[SOGGA11] Hf1 O3 Sr1 [Cmcm]: calculated maximum gap around the Fermi energy = 4.177 eV, calculated HOMO-LUMO gap = 4.177 eV; vs lab value: Hf1 O3 Sr1 (cubic perovskite, Pm-3m): band gap = 6.1 eV
[PBEsol0] Cs1 Ga1 Se2 [C2/c], neutral missing cesium atom, 32-atom cell (remark: doubtful: the k-mesh, or the interpolation on it, may be too coarse): calculated maximum gap around the Fermi energy = 3.228 eV